Task: estimate the r2SCAN result for BaZr(BO3)2 (R-3c, no. 167).
Answer: density 4.37 g/cm³, energy above competing phases -24 meV/atom and cohesive energy 6.89 eV/atom

Task: estimate the r2SCAN result for Sc7Ru2Te2 (Imm2).
Answer: density 5.30 g/cm³, energy above competing phases 21 meV/atom, cohesive energy 4.87 eV/atom and states at Fermi level 0.57 per eV per atom

Q: What does r2SCAN give for EuPd3O4 (Pm-3n, no. 223)?
A: The density is 8.91 g/cm³, the energy above competing phases is -16 meV/atom, the cohesive energy is 4.63 eV/atom and the states at Fermi level is 0.76 per eV per atom.

Q: What does PBEsol give for Hf44PtB90 (Cmmm)?
A: The density is 11.40 g/cm³, the energy above competing phases is 22 meV/atom and the states at Fermi level is 0.10 per eV per atom.

Task: estimate the r2SCAN+rVV10 result for CuIn31Sn16Se16 (P2).
Answer: density 5.50 g/cm³, energy above competing phases 73 meV/atom and cohesive energy 3.16 eV/atom

Q: What does r2SCAN give for TmRh4Ge2 (Pnma, no. 62)?
A: The density is 11.26 g/cm³, the energy above competing phases is -35 meV/atom and the states at Fermi level is 0.37 per eV per atom.

Q: What does r2SCAN+rVV10 give for Bi24RhAs7S48 (P1)?
A: The density is 5.91 g/cm³, the energy above competing phases is 57 meV/atom and the cohesive energy is 3.30 eV/atom.

Q: What does r2SCAN give for ErSiO (R-3m, no. 166)?
A: The density is 7.03 g/cm³ and the energy above competing phases is -5 meV/atom.

Task: estimate the r2SCAN result for MgGa2SiN4 (I-42m, no. 121).
Answer: density 4.69 g/cm³, energy above competing phases 29 meV/atom and cohesive energy 4.87 eV/atom

When IrSi (Pnma) is measured, the density is 13.1 g/cm³.
Task: estimate the PBEsol result for MnP-type IrSi.
Answer: density 13.07 g/cm³, energy above competing phases -36 meV/atom and states at Fermi level 0.37 per eV per atom

Q: What does r2SCAN give for Sc2Ir12Si7 (P-6, no. 174)?
A: The density is 14.05 g/cm³, the energy above competing phases is -10 meV/atom, the cohesive energy is 6.86 eV/atom and the states at Fermi level is 0.26 per eV per atom.

Experiment gives Tb (P63/mmc) a density of 8.27 g/cm³ (298 K, X-ray density).
Task: estimate the r2SCAN+D4 result for alpha-Tb (without spin polarization).
Answer: density 8.17 g/cm³ and states at Fermi level 1.705 per eV per atom